Calculated properties

CdZnGe2P4 (I-4, #82), In substitutional on Cd, at the defect's most favorable μ limit by r2SCAN with HSE06 band edges → formation energy (charge +1, Fermi level at VBM) -0.78 eV, formation energy (charge 0, Fermi level at VBM) 1.04 eV
SnO (P4/nmm, #129), diffusion of interstitial B, tetragonal, 1+ charge state by HSE06 hybrid DFT (remark: r2SCAN's barrier changed by +0.57 eV from the smaller supercell to the larger, so it may not be converged in the cell's size) → migration barrier within the (0 0 1) plane 1.30 eV
BaAg2O2 (I41/amd, #141), N substitutional on O by HSE06 hybrid DFT → (+1/0) donor level above the valence band 0.48 eV, (+1/0) donor level below the conduction band 2.58 eV, (0/-1) acceptor level above the valence band 1.50 eV, (0/-1) acceptor level below the conduction band 1.56 eV
AgV2(P2O7)2 (P-1, #2), (001)-oriented surface, outermost layer half a layer of AgV, subsurface O by r2SCAN meta-GGA → site-projected magnetic moment of the outermost V atoms 1.30 μB
rock-salt YN (Fm-3m), (210) surface, ending in YN over YN by r2SCAN meta-GGA → mean in-plane tensile surface stress 0.6 N/m
4H-AlN, S substitutional on N, under growth conditions most conducive to the defect, on the 2a site at (0, 0, 0.31) by r2SCAN with HSE06 band edges (remark: further charges may be stable) → defect formation energy at mid-gap 0.89 eV
La3Ni2O7 (Cmcm, #63), neutral La vacancy, Wyckoff site 8g, x = 0.18, y = 0.24, z = 0.25, lanthanum-rich environment by r2SCAN+U → formation enthalpy 9.21 eV
Ag2CdSiSeS3 (Cm), (110) surface, ending in half a plane of Se over Cd, from the bulk band edges by HSE06 hybrid DFT → electron affinity 4.04 eV